clean Cu(111) single-crystal surface, ordered monolayer of the amine C4H11N (R-NH2 → RNH2*, R = butyl) / r²SCAN+rVV10 on rev-vdW-DF2 geometries (remark: this kind of calculation missed its lab check; at one density or more, not every molecule is bonded to the surface) / molecular areal density of lowest energy per molecule (candidates 3.64, 4.55 and 5.21): 3.64 molecules/nm²
wz-AlN:Ca,Hf with 16.7% Ca and 16.7% Hf as percentages of all cation sites, (0001) film, in-plane biaxial strain 0%, a single quasi-random Al₃₂Ca₈Hf₈N₄₈ configuration / DFT-LDA (remark: not checked against measurements) / stiffened longitudinal acoustic velocity along c: 7.17 km s⁻¹